Computed values

G0W0 from r2SCAN predicts that BaCrTeO6 [C2] (start: r²SCAN) has a r2SCAN+G0W0 band gap of 2.41 eV, a minimum spin-conserving direct band gap (r2SCAN+G0W0) of 2.41 eV, an exchange splitting of the conduction band minimum from G0W0 on top of r2SCAN of 0.00 eV and a VBM spin splitting from G0W0 with an r2SCAN starting point of 0.00 eV.
G0W0 from r2SCAN gives Mg$_{3}$NiO$_{4}$ (magnesium nickel oxide) [No. 221] (start: r²SCAN) a r2SCAN+G0W0 band gap of 4.50 eV, a minimum spin-conserving direct band gap (r2SCAN+G0W0) of 4.51 eV, an exchange splitting of the conduction band minimum from G0W0 on top of r2SCAN of 0.00 eV and a VBM spin splitting from G0W0 with an r2SCAN starting point of 0.00 eV.
G0W0 from r2SCAN gives vanadium(II) oxide (VO) [No. 59] (start: r²SCAN) a r2SCAN+G0W0 band gap of 2.34 eV, a minimum spin-conserving direct band gap (r2SCAN+G0W0) of 2.69 eV, an exchange splitting of the conduction band minimum from G0W0 on top of r2SCAN of 0.00 eV and a VBM spin splitting from G0W0 with an r2SCAN starting point of 0.00 eV.
G0W0 from r2SCAN gives MgVO3 [Cmcm] (start: r²SCAN) a r2SCAN+G0W0 band gap of 3.59 eV, a minimum spin-conserving direct band gap (r2SCAN+G0W0) of 3.60 eV, an exchange splitting of the conduction band minimum from G0W0 on top of r2SCAN of 0.00 eV and a VBM spin splitting from G0W0 with an r2SCAN starting point of 0.00 eV.